DFT results

4H-silicon carbide, pair made of sulfur at the carbon position and vanadium at the silicon position, 4H structure, net charge +3, C3v-symmetric geometry by r²SCAN => mean distance from S to 3 Si neighbours (for the defect's S) 2.194 Å, net spin moment 0 μB